Simulation summary

4H-carborundum, missing Si atom, 4H polytype, charge -3, spin 1/2, on the quasi-cubic site of Si, about Cs symmetry, nucleus: C with 4 Si at 1.88 to 1.91 Å, 2.91 Å from the atom with the most spin, mean of 2 alike
functional: DD-PBE0 on HSE06 geometries
carbon-13 contact hyperfine coupling: 14.8 MHz
dipolar part of the ¹³C hyperfine interaction, (A∥ − A_iso)/2: 4.50 MHz
net unpaired spin inside the atomic Voronoi polyhedron: 0.040 electrons